Crystal & Case & Method & Remark & IR intensity per cell with the field normal to the surface [km/mol] \\
\hline
SiO$_{2}$(101) (α-cristobalite, 4.9 single silanols/nm²) & band of the rock of CH3 bonded to Ga (the higher in wavenumber of 2 such; 2 modes per cell) at the reacting site after the step Hf-O-H* + GaMe3 → Hf-O-GaMe2* + CH4 (earlier: HfCl4 binds at O-H and loses Cl as HCl, then H2O replaces the grafted group's Cl with OH, releasing HCl (three times)), lateral cell size 1.6 nm² & PBEsol & not checked against measurements; the product may have lower forms & 41 \\